zinc-blende GaAs, C_{i}, charge 0, spin 1, about Cs symmetry, nucleus: As with 4 Ga at 2.42 to 2.46 Å, 4.92 Å from the atom with the most spin, mean of 2 alike by DD-PBE0 on HSE06 geometries (remark: the isotropic part lacks core polarization) -> isotropic ⁷⁵As hyperfine coupling a 32.2 MHz, axial ⁷⁵As hyperfine coupling b (A∥ = a + 2b) 5.53 MHz